First-principles data

With DFT (r2SCAN), we obtain for a Zn atom (neighbours O at 1.82, 1.89 and 2.06 Å; nearest metal Ga at 2.97 Å; 1.95 Å from the defect) at an O vacancy (charge +2; the missing O was bonded to 1 In, 1 Ga and 2 Zn; nearest metals Zn at 2.0 Å, Ga at 2.1 Å, Zn at 2.1 Å, In at 2.9 Å and Zn at 3.1 Å) in underdense amorphous InGaZnO$_{4}$ of density 4.75 g/cm³ (remark: not checked against measurements; a learned potential made the glass; without the cell's charged background, about 0.2 eV higher per unit of positive charge; with the core hole its sign may differ) an initial-state Zn 1s binding-energy shift (relative to its element's mean in the defect-free film) of 1.53 eV and an initial-state Zn 1s binding-energy shift (relative to the same atom without the defect) of 1.26 eV.

With LAK on r2SCAN geometries, we obtain for an O atom (bonded to 2 In and 1 Ga; 3.45 Å from the defect) at interstitial H (charge -1; as a hydroxyl; nearest metals Zn at 2.5 Å, In at 2.7 Å, In at 2.7 Å, In at 2.9 Å and Ga at 3.1 Å) in amorphous In-Ga-Zn oxide (In:Ga:Zn = 4:2:3) (remark: such values missed their lab check; a learned potential made the glass; it may ionize in a larger cell; metals trap two of the electrons, and in HSE06 such forms are almost never as stable as charge +1) a quadrupole coupling C_Q of ¹⁷O of 4.58 MHz.

With r2SCAN-D4//ωB97X-D3(BJ), we obtain for the reaction MoH$_{2}$F$_{2}$(g) + e⁻ → MoH$_{2}$F⁻(g) + F(g) (remark: not checked against measurements; a ground state's spin is unsure) a thermochemical threshold energy at 0 K of 4.08 eV.

Calculations on the aqueous SiH$_{3}$-NHSiH$_{3}$ + H2O reaction (Si–N cleavage, cluster model of hydrogen-rich nitride or polysilazane) (3 additional explicit water molecules, pure water, associative mechanism) with ωB97M-V/SMD//B3LYP-D4 (remark: this method missed its lab check; a structure keeps a stray imaginary mode) yield an electronic energy of the third transition state relative to the separated reactants (Si-N breaks and Si-O breaks) of 39.6 kJ/mol.

Calculations on Al(CH$_{3}$CH(CH$_{2}$)CH$_{3}$)Cl$_{2}$ adsorbed on Al-terminated Al$_{3}$Ta(110) with r2SCAN+rVV10//rev-vdW-DF2 (remark: the same calculation in rev-vdW-DF2 missed its lab check) yield an adsorption energy (negative if bound) of -2.28 eV and a formation energy (against Al(s), CH4(g), HCl(g) and H2(g)) of -1.64 eV.

With harmonic transition-state theory on optB88-vdW//rev-vdW-DF2, we obtain for the reaction MoCl* → Mo* + Cl* on Si-terminated tetragonal MoSi2(112) precovered with 7.3 Si per nm² (1.24 nm² of surface per periodic cell) (remark: the same calculation in rev-vdW-DF2 missed its lab check on clean surfaces' barriers; the surface itself rearranges; the layer rearranges into a higher form than its reference, and a lower one may exist; the saddle has no imaginary mode on a rigid slab; the search may have missed a lower arrangement of the layer) a log10 of the forward rate constant in s⁻¹ (200 °C) of 8.7, a log10 of the forward rate constant in s⁻¹ (300 °C) of 9.3 and a log10 of the forward rate constant in s⁻¹ (400 °C) of 9.8.

With r2SCAN+rVV10//rev-vdW-DF2, we obtain for the reaction Al(iPr-amd)(CH3)* → Al(CH3)* + iPr-amd* on Cu(111) (iPr-amd: N,N'-diisopropylacetamidinate) (remark: this method puts whole depositions too far uphill) a reaction energy (each species adsorbed separately) of 0.95 eV.

Calculations on the gas-phase reaction ZnMe(O2CH) → ZnMe + O2CH with a collision-limit estimate on ωB97M(2)//PBE0-D3(BJ) (remark: not checked against measurements) yield a log10 of an upper bound on the high-pressure rate constant in s⁻¹ (200 °C) of -31.9, a log10 of an upper bound on the high-pressure rate constant in s⁻¹ (300 °C) of -23.1 and a log10 of an upper bound on the high-pressure rate constant in s⁻¹ (400 °C) of -17.0.

Calculations on oxygen vacancy in amorphous Ga–Zn–O (Ga:Zn = 2:1) (number of atoms: 168, sample index: 6, Fermi level: CBM, reference: ½O$_{2}$) with HISS (remark: a learned potential made the glass; not checked against measurements; the highest saddle's energy is only estimated) yield a lowest formation energy plus long-range migration barrier (charge +2) of 6.34 eV.

With harmonic transition-state theory on optB88-vdW//rev-vdW-DF2, we obtain for the dissociation of adsorbed Co(CO) into adsorbed Co and adsorbed CO on the mixed Al/Co-terminated CoAl(110) surface (remark: the same calculation in rev-vdW-DF2 missed its lab check on barriers; the program warned about an electronic state) a log10 of the forward rate constant in s⁻¹ (200 °C) of 11.8, a log10 of the forward rate constant in s⁻¹ (300 °C) of 11.9, a log10 of the forward rate constant in s⁻¹ (400 °C) of 12.0 and a log10 of the backward rate constant in s⁻¹ (300 °C, per site at unit coverages) of 7.5.

With scalar-relativistic r2SCAN, we obtain for a neutral Si atom interacting with a neutral Pd atom in vacuum (lowest-energy electronic solution found, vs. two non-interacting atoms) (remark: not checked against measurements) an interaction energy (0.5 Å apart) of 1201.9 eV, an interaction energy (0.6 Å apart) of 685.8 eV, an interaction energy (0.7 Å apart) of 416.8 eV, an interaction energy (0.8 Å apart) of 261.2 eV, an interaction energy (0.9 Å apart) of 161.5 eV and an interaction energy (1 Å apart) of 97.70 eV.

With CCSD(T)//ωB97X-D3(BJ), we obtain for the gas-phase dissociative ionization e⁻ + GaH(OEt) → GaH⁺ + OEt + 2 e⁻ (remark: not checked against measurements; a structure keeps a stray imaginary mode) a thermochemical threshold energy at 0 K of 10.85 eV.

With DFT (r2SCAN), we obtain for polar orthorhombic (Pca21) Hf0.5Zr0.5O2 with Mn on 3.12% of the cation sites and compensating vacancies on 1.56% of the O sites (stress-free, one quasi-random Zr16Hf15MnO63 cell, uniform polarization reversal with oxygen crossing the cation planes, through Pbcm) (remark: the same calculation in r2SCAN+rVV10 missed its lab check; real films switch at far lower fields) an intrinsic coercive field from the path's steepest slope (forward) of 16.4 MV/cm and an intrinsic coercive field from the path's steepest slope (backward) of 16.4 MV/cm.

Calculations on the reaction Mo(N(CH3)2)* → Mo* + N(CH3)2* on Mo(110) precovered with 10.7 O per nm² (1.12 nm² of surface per periodic cell) with rev-vdW-DF2 (remark: this method missed its lab check on clean surfaces' barriers; the layer rearranges into a higher form than its reference, and a lower one may exist; the layer has a lower arrangement that the search missed; the barrier may be too high, as the path starts above the reactants' lowest state) yield an activation barrier from the adsorbed reactant of 1.50 eV.

Calculations on polar orthorhombic (Pca21) ZrO2 with Ce on 3.12% of the cation sites (stress-free, one quasi-random Zr31CeO64 cell, uniform polarization reversal through the tetragonal structure) with r2SCAN+rVV10 yield a mean travel of the anions relative to the cations of 0.567 Å and an effective charge of an anion over its travel of -1.97 e.

With rev-vdW-DF2, we obtain for an adlayer of NH$_{3}$ on Al-terminated γ-TiAl(110) (1.37 nm² of surface per periodic cell) (remark: not checked against measurements) a mean adsorption energy per adsorbate (negative if bound) (0.7 per nm²) of -0.88 eV, a mean adsorption energy per adsorbate (negative if bound) (2.9 per nm²) of -0.73 eV, a mean adsorption energy per adsorbate (negative if bound) (4.4 per nm²) of -0.61 eV and a mean adsorption energy per adsorbate (negative if bound) (5.8 per nm²) of -0.52 eV.